Simulation summary

At the ωB97M-V//ωB97X-D3(BJ) level, the reactant complex of the gas-phase reaction Si(CH3)2(N(CH3)2)2 + Si(OH)(CH3)(OSiH3)2 → Si(CH3)(OSiH3)2(OSi(CH3)2(N(CH3)2)) + HN(CH3)2 (singlet; second reactant: a molecular model of a silanol beside a methyl; surface modeled: a low-k organosilicate) (remark: not checked against measurements) shows a H<sub>rel</sub> (298 K, separated reactants as zero) of -48.2 kJ mol⁻¹. At the PW6B95-D3(BJ)//ωB97X-D3(BJ) level, an intermediate of the gas-phase ligand exchange TiF4 + Al(N(CH3)2)3 → Ti(N(CH3)2)F3 + Al(N(CH3)2)2F (singlet, with both the old and the new bonds) (remark: not checked against measurements) shows a H<sub>rel</sub> (298 K, separated reactants as zero) of -182.4 kJ mol⁻¹.